First-principles data

Calculations on a molybdenum interstitial in Si2CN4 (space group Aea2) with DD-RSH-CAM (remark: a lower state may be missing; less sure for a partly filled d or f shell; the carriers may be the host's own; a charge may not be stable; this method missed its lab check) yield a (2-/1-) double acceptor level above the valence band of 5.83 eV, a (2-/1-) double acceptor level below the conduction band of 1.63 eV, a (4-/2-) transition level above the valence band of 6.47 eV and a (4-/2-) transition level below the conduction band of 0.99 eV. With DD-PBE0 on HSE06 geometries, we obtain for a complex of oxygen-site chlorine and oxygen-site chlorine in α-Al2O3 (space group R-3c) (charge +1, spin 1/2, about C1 symmetry, nucleus: Al with 3 O at 1.78 to 1.80 Å, part of the defect and with the most spin) (remark: this charge is never the stable one; the isotropic part lacks core polarization) an isotropic ²⁷Al HFCC of 1109 MHz and a ²⁷Al dipolar hyperfine coupling b (A∥ = a_iso + 2b) of 41.0 MHz. Calculations on Al on Zr's site next to interstitial H in monoclinic ZrO2 (space group P21/c) (charge -1, spin 1/2, about C1 symmetry, nucleus: H with 1 O at 0.97 Å, part of the defect, 2.6 Å from the atom with the most spin) with HSE06 (remark: this charge is never the stable one) yield a ¹H principal hyperfine coupling constant (smallest in magnitude) of 0.21 MHz, a median-magnitude eigenvalue of A(¹H) of 0.93 MHz and a ¹H A-tensor principal component of greatest magnitude of 7.32 MHz. Calculations on a complex of the oxygen self-interstitial and silicon-site zirconium in α-quartz SiO2 (charge -1, spin 1/2, about C1 symmetry, nucleus: Zr with 5 O at 1.95 to 2.06 Å, part of the defect, 2.06 Å from the atom with the most spin) with HSE06 (remark: the isotropic part is numerically unsure by about 3 MHz; the isotropic part lacks core polarization) yield a smallest-magnitude principal value of the ⁹¹Zr hyperfine tensor of 23.0 MHz, an intermediate-magnitude principal value of the ⁹¹Zr hyperfine tensor of 23.9 MHz and a ⁹¹Zr principal hyperfine coupling constant of largest magnitude of 26.2 MHz. With PBEsol on r2SCAN geometries, we obtain for migration of the niobium interstitial in NiSi (space group Pnma) (c > a > b) (remark: not checked against measurements) a relative energy of the true interstitial configuration, referenced to the most stable configuration with the atom on a host site of 1.39 eV. Calculations on a C atom (bonded to O and Mo; C-O 1.14 Å, C-Mo 2.06 Å; one of 2 alike) of intact adsorbed Mo(CO)6 on bare AlN (10-10) substrate (surface coverage 1.08 nm⁻²) with r2SCAN ΔSCF on r2SCAN+rVV10 geometries (remark: its lab check passed, but had no case like this; a bond of the surface opens) yield an EB(C 1s) (adsorbate-free surface E_vac = 0, calibrated to one experimental line) of 290.67 eV. With HSE06, we obtain for a titanium vacancy in anatase TiO2 (total spin moment of 2 μB in the 0 charge state and 1 μB in the -1 charge state, with a metastable structure in the 0 charge state) (remark: one charge is never the lowest (negative U); the host also self-traps holes; such energies were too low in their lab check) a vertical photoionisation energy for hole release from charge state 0 of 3.28 eV. With r2SCAN with a full core hole, we obtain for an O atom (neighbours In at 2.14 Å (which has 6 O), In at 2.16 Å (6 O), In at 2.16 Å (6 O), In at 2.20 Å (6 O)) in amorphous In2O3 (defect-free, quenched sample 5, 1 eV broadening, energy scale calibrated to ZnO's measured peak) (remark: not checked against measurements; a learned potential made the glass) an oxygen K-edge photoabsorption cross section at peak 1 of 2 of 1.42 Mb and a σ_peak (O K-edge, 2nd of 2 peaks) of 0.93 Mb.